According to HSE06 on r2SCAN geometries, a Ga atom (bonded to 5 O at 1.83 to 2.17 Å) in InGaZnO4 (amorphous, quench rate = 270 K/ps) (sample 1, generated by quenching, no defect introduced) (remark: such values missed their lab check; a learned potential made the glass) has a quadrupole interaction constant C_Q of the ⁷¹Ga nucleus of -16.9 MHz.